- D019 MoCo3 (P6_3/mmc, hexagonal), (0001) surface, 6.0 Å thick film: PBEsol electron work function 5.10 eV
- orthorhombic Ru2Co3 (Immm, orthorhombic), (1 1 0) surface, 8.4 Å thick film: LDA electron work function 5.30 eV
- tetragonal Pt5Zn4Ga (P4/mmm, tetragonal), (1 0 1) surface, 8.4 Å thick film: r2SCAN+SOC (remark: doubtful: the cells may differ in a second way, such as a distortion that only some of them made, so their differences needn't come from the stated change) electron work function 4.91 eV
- L12 Pt3Ag, (3 1 1) surface, 4.8 Å thick film: r2SCAN electron work function 5.40 eV
- Sr4Ag (Fdd2), (010) surface, 11.3 Å film: HSE06 electron work function 2.51 eV
- trigonal CrTiHfN3 (P3m1, trigonal), (11-20) surface, 7.7 Å thick film: HSE03 (remark: not the ground state; doubtful: this k-mesh is coarse for a metal) electron work function 3.43 eV
- tetragonal Y3ScAg2 (P4/mmm, tetragonal), (1 0 1) surface, 13.6 Å thick film: PBEsol electron work function 3.44 eV
- trigonal Zr3RuRh2 (P-3m1, trigonal), (10-10) surface, 15.9 Å thick film: LDA electron work function 3.94 eV
- tetragonal La3W2N6 (I4/mmm, tetragonal), (1 0 1) surface, 11.7 Å thick film: r2SCAN electron work function 2.78 eV
- monoclinic LaPd2Sn2 (C2/m, monoclinic), (0 1 0) surface, 3.4 Å thick film: r2SCAN+SOC electron work function 4.00 eV
- TiPd, (100)-oriented film, thickness t ≈ 11 Å: PBEsol electron work function 4.25 eV
- tetragonal ordered Hf0.5Zr0.5TiAs (I4mm, tetragonal), (1 0 0) surface, 3.7 Å thick film: HISS electron work function 3.72 eV
- SrAgBi (R-3m), (11-20) surface, 10.0 Å film: PBEsol electron work function 3.62 eV
- Sc6SiTe5 (C2/m), (010) surface, 18.3 Å film: PBEsol electron work function 3.42 eV
- orthorhombic PdZn5 (Amm2, orthorhombic), (0 1 0) surface, 7.0 Å thick film: HSE06 electron work function 4.23 eV
- monoclinic Ge2SnTe4 (C2/m, monoclinic), (1 1 0) surface, 3.9 Å thick film: MS1 (remark: doubtful) electron work function 4.62 eV